Crystal & Symmetry & Case & Functional & Remark & Result \\
\hline
CuNi₄FeS₈ & F-43m & constrained to the CuCr₄FeS₈ lattice & DFT (PBEsol) & - & density of electronic states g(E) within roughly 0.4 eV on either side of the Fermi level 0.645 states/eV per atom; spin polarization P close to the Fermi level -22.59 %; largest atomic spin magnetic moment 2.409 μB \\
Ge3Si5 & Cm & -1.5% uniaxial strain along [100] & PBE0@PBE & - & calculated lowest direct band-gap energy E_dir 1.932 eV \\
Ni₄AgCuSn₂ & R-3m & - & PET-OMat-S (machine-learned potential) & - & lowest optical-branch frequency at the BZ center (negative for an imaginary mode) 69.75 cm^-1 \\
Zr₂GeSiO₈ & I-4 & - & DFT (PBE) & doubtful & mh* (harmonic average over directions) 1.570 m_0 \\
Mg₂Bi & P-6m2 & - & PBE+D3(BJ)+SOC & - & density of electronic states g(E) within roughly 0.2 eV on either side of the Fermi level 0.557 states/eV per atom; average vF 7.778 10⁵ m/s \\
Gd5Pd2In4 & Pbam & - & PBE+U & - & heat of formation -0.66 eV/atom \\
ZrTiN2 & P-6m2 & - & PBE+SOC & - & density of electronic states g(E) within roughly 0.2 eV on either side of the Fermi level 0.276 states/eV per atom \\
HfSnS₄ & P-4m2 & - & PET-OMat-S (machine-learned potential) & - & lowest optical-branch frequency at the BZ center (negative for an imaginary mode) 56.35 cm^-1 \\
W₆ZnSiSe₆ & P-6 & at 9 GPa & GFN1-xTB (tight binding) & - & cell volume per atom 17.1 Å³/atom \\
Sc₂GaYN₄ & Imm2 & - & PET-OMat-S (machine-learned potential) & - & lowest optical-branch frequency at the BZ center (negative for an imaginary mode) -169.8 cm^-1 \\
marcasite FeS2 & Pnnm & +1.6% uniaxial strain along [001], other dimensions held & GW (G₀W₀@PBE) & - & calculated energy band gap 0.61 eV \\
BaSi₆N₈ & Imm2 & - & PBEsol+D3(BJ) & - & cell volume per atom 11.8 Å³/atom \\
Li₄YTaO₆ & C2 & [100] axis strained uniaxially by +2.4% & GW (G₀W₀@PBE) & - & calculated lowest direct band-gap energy E_dir 5.939 eV \\
Al4Ta3C6 & R-3m & - & DFT (PBEsol) & - & heat of formation -0.31 eV/atom \\
Nb₃Sn & Pm-3m & under +1.2% shear between [001] and [110] & DFT-LDA & - & density of electronic states g(E) within roughly 0.2 eV on either side of the Fermi level 0.995 states/eV per atom \\
SnGe & P6₃mc & - & DFT-LDA & - & heat of formation 0.04 eV/atom \\